Calculated properties

DD-PBE0 on HSE06 geometries run on 4H-carborundum (space group P63mc), B interstitial, 4H polytype, charge +2, spin 1/2, about C3v symmetry, nucleus: C with 4 Si at 1.88 to 1.90 Å, 4.22 Å from the atom with the most spin, mean of 3 alike finished: carbon-13 contact hyperfine coupling = 24.9 MHz, anisotropic ¹³C HFC A_aniso (A∥ = A_iso + 2A_aniso) = 2.47 MHz, integrated spin magnetization in the atom's Voronoi volume = 0.025 electrons